| formula | space group | case | method | remark | result |
|---|---|---|---|---|---|
| IrRh$_3$ | - | film with its surfaces parallel to the (111) planes, thickness ≈ 11 Å, Co substituted for the outermost Ir | LDA | - | WF 5.4 eV |
| SrCuAs | P6$_3$/mmc, No. 194 | (11-20) surface, film thickness 8.4 Å | r2SCAN | - | ionization energy 3.5 eV |
| Mg7CuPb4 | Fd-3m | far pair | PBEsol | - | shortest Cu···Cu pair distance d$_{min}$ 5.839 Å |
| Mg3Zn5S8 | P3m1 | As substituting for S (site 5 of 8), 1 in 24 | HSE06 | doubtful: it includes the strain energy of another functional's geometry | substitution energy 3.8 eV |
| NbMo$_7$ | R-3m, No. 166 | Zr dopant on a Nb site, substitution level 1/4 | r²SCAN+SOC | - | DOS within ~0.4 eV of E$_F$ 0.499 states/eV per atom |
| KRhF$_6$ | R-3m, No. 166 | (11-20) surface, film thickness 3.8 Å | BLYP | - | total magnetic moment per atom 0.2 μB per atom |
| Ag$_2$O$_3$ | Fdd2, No. 43 | (110) surface, film thickness 12.1 Å | r2SCAN | - | CBM depth below vacuum 6.1 eV |
| Cs$_2$PbGe$_2$Te$_4$ | C2/m, No. 12 | - | HSE06 | - | theoretical density 5.486 g/cm³; mean NN distance 3.032 Å; unit cell dimension a 18.55 Å; b-axis lattice constant 4.308 Å; c lattice constant 9.576 Å; lattice parameter β (conventional cell) 116.8 deg |